First-principles data

GeSi5 [No. 2], substitutional C on the Ge site (C(Ge)), 1 in 4 by HSE06@PBE => calculated largest energy gap near the Fermi level 0.708 eV, calculated gap between the highest occupied and lowest unoccupied levels 0.708 eV
Sn5GeN8 [No. 6] by DFT (r2SCAN) => average electron effective mass 0.13 m_e
hcp Al(11-20) surface, 15.8 Å film by DFT-PBE => DOS within ~0.2 eV of EF 0.441 states/eV per atom
hcp Ag by PBE+SOC => DOS within ~0.2 eV of EF 0.289 states/eV per atom